When Fe3Al8 (C2/c, no. 15) is calculated with DFT (r2SCAN), the density is 4.29 g cm⁻³ and the DOS at E_F is 0.27 per eV per atom. We ran DFT (r2SCAN) on YCu2Ga2 (I4/mmm) and found that its incompressibility is 103 GPa. When chromium disilicide (I4/mmm, no. 139) is calculated with DFT (r2SCAN), the ΔE_f is -0.27 eV per atom. Measurements on CrSi2 (P6222) find a formation enthalpy of -23.1 kcal/mol (298 K). We ran DFT (r2SCAN) on the (110) surface plane of PaRu2OsB (P4/mmm, no. 123) and found that its E_surf is 2.68 J m-2. When RbAuSe (Cmcm, no. 63) is calculated with hybrid DFT (HSE06), the theoretical E_gap is 2.65 eV. We ran DFT (r2SCAN) on Y9Co2Zn8 (Cmmm) and found that its ΔE_f is -0.31 eV per atom. When beta-anhydrous magnesium sulfate is calculated with DFT (r2SCAN), the ion-clamped dielectric constant (r²SCAN) is 2.47. We ran r2SCAN+rVV10 on Ba2LaBiO6 (R-3, no. 148) and found that its density is 7.07 g cm⁻³, its energy above the convex hull of competing phases is -66 meV/atom and its cohesive energy is 5.50 eV per atom.